First-principles data

Calculations on the (11-20) surface plane of Cd1 Pb2 Se1 Te2 (space group P3m1) (4.4 Å slab) with WC yield an ionization energy of 4.89 eV.

Calculations on the (111) surface plane of Ba2 H6 Os1 (space group Fm-3m) (13.8 Å slab) with rVV10 yield an ionization energy of 2.73 eV.

With DFT (PBEsol), we obtain for C_Cl× in a sheet of CoC4N2H4Cl2 (periodic cell with 26 atoms) (remark: doubtful) an ionization energy of 4.36 eV.

Calculations on the (100) surface of In3Al2N2P3 (space group Imm2) (7.5 Å film) with HSE06 hybrid DFT yield an ionization energy of 5.38 eV.

Calculations on the (001) surface plane of Br6 K2 V1 (space group C2/m) (11.8 Å slab) with HISS (remark: doubtful: this k-mesh is coarse for a metal) yield an ionization energy of 7.36 eV.

With DFT-LDA, we obtain for a (010)-oriented film of Al1 O3 Y1 (~11 Å thick, indexed on the ordered crystal's axes, outermost O replaced by Se) an ionization energy of 5.40 eV.

With DFT (PBEsol), we obtain for the (11-20) surface plane of ilmenite NiTiO3 (7.5 Å slab) (remark: not the ground state) an ionization energy of 5.82 eV.

With DFT (PBEsol), we obtain for a sheet of Ge2Si10H3 (with F for the outermost H) an ionization energy of 6.58 eV.

Calculations on the (010) surface of AlNbO4 (space group C2/c) (5.0 Å film) with DFT (PBEsol) yield an ionization energy of 6.78 eV.

With HSE06 hybrid DFT, we obtain for the (001) surface plane of cotunnite PbCl2 (10.0 Å slab) an ionization energy of 7.80 eV.

Calculations on the (001) surface plane of low-temperature orthorhombic NaCN (space group Pmmn) (19.4 Å slab) with DFT-LDA yield an ionization energy of 7.28 eV.

Calculations on the (001) surface plane of O2 Sn1 (space group Fd-3m) (6.7 Å slab) with DFT (PBEsol) yield an ionization energy of 6.38 eV. When O2 Sn1 (P42/mnm) is measured, the ionisation energy is 7.9 eV (valence band maximum relative to vacuum).